Computed values

* W(110), with half a layer of O in threefold hollows (2×1), reaction MoO2Cl2 → MoO2Cl* + Cl* at a full inhibitor layer of (dimethylamino)trimethylsilane (bound by SiMe3(NMe2) → SiC3H9* + C2H6N*; 1.2 per nm²), less one molecule per cell,, 1.70 nm² cell, gas at 10 Pa: transition-state theory on optB88-vdW//r2SCAN+rVV10 (remark: not checked against measurements; from a constrained structure, not a true saddle; the product can fall back, so it assumes a further step that takes 1 s; with estimated vibrations) log10 of net reaction events per site per second at 250 °C, disregarding competing reactions 2.9, log10 of net reaction events per site per second at 400 °C, disregarding competing reactions 2.0, log10 of net reaction events per site per second at 550 °C, disregarding competing reactions -0.6
* amorphous HfO<sub>2</sub> with 6.7 OH per 100 Å² of surface, tricarbonyl(trimethylenemethane)ruthenium adsorbed on a full inhibitor layer of butanethiol (bound by BuSH + OH* → C4H9S* + H2O; 3.3 per nm²), less one molecule per cell,, supercell area of 1.19 nm²: ωB97M-V//r2SCAN+rVV10 (remark: not checked against measurements; one patch of a glass that a learned potential made) E<sub>ads</sub> of the molecule (negative = bound) -0.76 eV
* TiN(111), with a full layer of NH in the places of the next N, reaction N-H* + Hf(NEtMe)4 → N-Hf(NEtMe)3* + HNEtMe (Hf(NEtMe)4 = tetrakis(ethylmethylamido)hafnium), 1.47 nm² cell: r2SCAN+rVV10 (remark: this method missed its lab check on barriers; from a constrained structure, not a true saddle) reaction barrier from the adsorbed state 1.07 eV, transition-state energy referenced to the reactants at infinite separation 0.05 eV
* clean (100) surface of copper, reaction Hf(NMe2)4 → C8H23HfN4* + H* (by C-H scission; Hf(NMe2)4 = tetrakis(dimethylamido)hafnium) at a full inhibitor layer of butanethiol (bound by BuSH → C4H9S* + ½ H2; 5.9 per nm²), less one molecule per cell,, A = 1.01 nm², P = 10 Pa: transition-state theory on rev-vdW-DF2//r2SCAN+rVV10 (remark: not checked against measurements; a higher saddle may lie on the way; a product has no bond to the surface, and might desorb; the reference layer relaxed to a lower form; with estimated vibrations) log10 of net reaction events per site per second at 150 °C, disregarding competing reactions -33.7, log10 of net reaction events per site per second at 250 °C, disregarding competing reactions -28.3, log10 of net reaction events per site per second at 350 °C, disregarding competing reactions -24.6
* clean (10-10) surface of ruthenium, reaction MoO2Cl2 → MoOCl2* + O* at a full inhibitor layer of aniline (bound by aniline → C6H6N* + ½ H2; 3.3 per nm²), supercell area of 0.92 nm²: r2SCAN+rVV10 (remark: not checked against measurements; r2SCAN+rVV10's magnetism here may be an artefact; the inhibitors move aside, over an unknown barrier) ΔE, separated reactants → adsorbed products -1.46 eV
* amorphous Al<sub>2</sub>O<sub>3</sub> with 7.2 OH per 100 Å² of surface, bis(tert-butylimido)bis(dimethylamido)molybdenum adsorbed on a full inhibitor layer of acetic acid (bound by AcOH + OH* → C2H3O2* + H2O; 5.4 per nm²), supercell area of 1.11 nm²: r2SCAN+rVV10 (remark: crowded by its periodic images; one patch of a glass that a learned potential made; the reference layer relaxed to a lower form; the slab has a lower form) nearest-neighbor distance from the molecule's Mo to inhibitor H 3.03 Å, z(Mo, precursor) − z(top heavy atom, undisturbed layer) 3.5 Å, net Bader charge of the adsorbed molecule 0.02 e
* amorphous SiO<sub>2</sub> with 4.1 OH per 100 Å² of surface, reaction C2H6ClSi* + H2 → C2H7ClSi + H* at a full inhibitor layer of dichlorodimethylsilane (bound by SiMe2Cl2 + H* → SiC2H6Cl* + HCl; 2.8 per nm²), A = 1.45 nm², P = 10 Pa: transition-state theory on optB88-vdW//r2SCAN+rVV10 (remark: r2SCAN+rVV10 missed its lab check on layers' densities and losses; one patch of a glass that a learned potential made; the loss may only thin the layer; the slab has a lower form) log10 of net reaction events per site per second at 150 °C, disregarding competing reactions -28.1, log10 of net reaction events per site per second at 250 °C, disregarding competing reactions -22.3, log10 of net reaction events per site per second at 350 °C, disregarding competing reactions -18.3, log10 of net reaction events per site per second at 450 °C, disregarding competing reactions -15.5
* wurtzite CoO(0001) with 5.7 bridging OH per nm² (a model of cobalt's native oxide), (1-ethyl-1,4-cyclohexadiene)(ethylbenzene)ruthenium adsorbed, 1.40 nm² cell: HSE06-D3(BJ)//r2SCAN+rVV10 (remark: not checked against measurements; crowded by its periodic images) E<sub>ads</sub> of the molecule (negative = bound) -1.04 eV
* Si(100)-(2×1):Cl with one Cl per dimer atom, reaction RuO4 → RuO3* + O* (opening one of the surface's Si-Si bonds, with one of its O inserted into a bond of the surface), A = 1.18 nm², P = 10 Pa: transition-state theory on optB88-vdW//r2SCAN+rVV10 (remark: r2SCAN+rVV10 missed its lab check on sticking probabilities; a higher saddle may lie on the way; a lower, reacted state exists; a structure isn't fully relaxed; the product isn't quite the equation's) log10 of the back-reaction rate constant in s⁻¹ at 250 °C 7.8
* clean (111) surface of platinum, reaction Hf(NMe2)4 → C8H23HfN4* + H* (by C-H scission; Hf(NMe2)4 = tetrakis(dimethylamido)hafnium) at a full inhibitor layer of butylphosphonic acid (bound by BuPO3H2 → PC4H10O3* + ½ H2; 4.8 per nm²), less one molecule per cell,, supercell area of 1.67 nm²: r2SCAN+rVV10 (remark: not checked against measurements; the reference layer relaxed to a lower form) transition-state energy referenced to the reactants at infinite separation 0.51 eV, reaction barrier from the adsorbed state 1.86 eV, shift of the transition-state energy by the inhibitor, inhibited less uninhibited surface, each at its best site 4.03 eV
* β-Si3N4(0001) with 6.0 OH and 6.0 NH per nm², carrying the product of O-H* + Ru(EtCp)(dmpd) → O-Ru(EtCp)* + Hdmpd, H2 adsorbed, A = 1.50 nm², P = 10 Pa: transition-state theory on HSE06-D3(BJ)//r2SCAN+rVV10 (remark: not checked against measurements; includes a rearrangement of the surface; the reference surface relaxed to a lower form; the slab has a lower form) log10 θ<sub>eq</sub> of the intact molecule at 250 °C, neglecting reactions -5.2
* native oxide of molybdenum, modeled as amorphous MoO<sub>3</sub> with 4.1 OH per nm², reaction Hf(MeCp)2Me2 → C14H19Hf* + H* (by C-H scission; Hf(MeCp)2Me2 = dimethylbis(methylcyclopentadienyl)hafnium), supercell area of 1.46 nm²: r2SCAN+rVV10 (remark: not checked against measurements; one patch of a glass that a learned potential made) ΔE, separated reactants → adsorbed products -1.06 eV